{"compound": "SiH4 on NiSi(111) with mixed Ni/Si termination and a dmap precoverage of 1.9 per nm²", "system": "1.54 nm² cell, dmap: 1-dimethylamino-2-propoxide", "method": "RPBE//rev-vdW-DF2", "remark": "the same calculation in rev-vdW-DF2 missed its lab check on clean surfaces; an adsorbed state may be short-lived; the layer has a lower arrangement that the search missed; the clean surface's cell may differ in width; it binds differently on the clean surface", "change in adsorption energy from the clean surface (positive if weaker) [eV]": -0.05}
{"compound": "SiH2I2 adsorbed on Si-terminated IrSi(011) (axes b < a < c) carrying 8.3 preadsorbed I per nm²", "system": "surface cell area 1.57 nm²", "method": "RPBE//rev-vdW-DF2", "remark": "the same calculation in rev-vdW-DF2 missed its lab check on clean surfaces; an adsorbed state may be short-lived; it may split as it lands; it binds differently on the clean surface", "change in adsorption energy from the clean surface (positive if weaker) [eV]": 0.02}
{"compound": "CH3OH adsorbed on Ru(0001) precovered with 5.9 C2H5 per nm²", "system": "1.02 nm² cell", "method": "rev-vdW-DF2", "remark": "this method missed its lab check on clean surfaces; it binds differently on the clean surface", "change in adsorption energy from the clean surface (positive if weaker) [eV]": 0.44}
{"compound": "Rh(hfac)(CO)2 adsorbed on Rh(211) precovered with 11.2 B per nm²", "system": "1.78 nm² cell, hfac: hexafluoroacetylacetonate", "method": "RPBE//rev-vdW-DF2", "remark": "the same calculation in rev-vdW-DF2 missed its lab check on clean surfaces; it binds differently on the clean surface", "change in adsorption energy from the clean surface (positive if weaker) [eV]": 0.81}
{"compound": "H2 adsorbed on Si-terminated Mo3Si(110) precovered with 8.9 Cl per nm²", "system": "1.35 nm² cell", "method": "optB88-vdW//rev-vdW-DF2", "remark": "the same calculation in rev-vdW-DF2 missed its lab check on clean surfaces; it binds differently on the clean surface", "change in adsorption energy from the clean surface (positive if weaker) [eV]": 0.25}
{"compound": "SiH2Cl on CoSi(100) with mixed Co/Si termination and an iPr-dad precoverage of 0.6 per nm²", "system": "1.56 nm² cell, iPr-dad: 1,4-diisopropyl-1,4-diazabutadiene", "method": "r²SCAN+rVV10//rev-vdW-DF2", "remark": "the same calculation in rev-vdW-DF2 missed its lab check on clean surfaces; the slab's lower magnetic state isn't used; the clean surface's cell may differ in width", "change in adsorption energy from the clean surface (positive if weaker) [eV]": -0.19}
{"compound": "O* on EtCp-precovered Ir(211) (1.6 EtCp/nm²)", "system": "surface cell area 1.82 nm²", "method": "rev-vdW-DF2", "remark": "this method missed its lab check on clean surfaces; the clean surface's cell may differ in width", "change in adsorption energy from the clean surface (positive if weaker) [eV]": -0.06}
{"compound": "adsorbed Si2H6 on the Si-terminated (111) surface of C54-phase TiSi2 at a CH3 precoverage of 10.3 nm⁻²", "system": "surface cell area 1.36 nm²", "method": "optB88-vdW//rev-vdW-DF2", "remark": "the same calculation in rev-vdW-DF2 missed its lab check on clean surfaces; the surface itself rearranges; the layer rearranges into a lower form than its reference; an adsorbed state may be short-lived; the layer has a lower arrangement that the search missed; may include a further rebuilding of the surface; it binds differently on the clean surface", "change in adsorption energy from the clean surface (positive if weaker) [eV]": 0.09}
{"compound": "NO adsorbed on Mo(110) precovered with 1.1 PhMe per nm²", "system": "surface cell area 1.75 nm²", "method": "optB88-vdW//rev-vdW-DF2", "remark": "the same calculation in rev-vdW-DF2 missed its lab check on clean surfaces; the clean surface's cell may differ in width", "change in adsorption energy from the clean surface (positive if weaker) [eV]": -0.05}
{"compound": "CH3 on dmap-covered Al-terminated θ-CuAl2(001) (2.2 dmap per nm²)", "system": "1.83 nm² cell, dmap: 1-dimethylamino-2-propoxide", "method": "RPBE//rev-vdW-DF2", "remark": "the same calculation in rev-vdW-DF2 missed its lab check on clean surfaces; the surface itself rearranges; the clean surface's cell may differ in width", "change in adsorption energy from the clean surface (positive if weaker) [eV]": 0.43}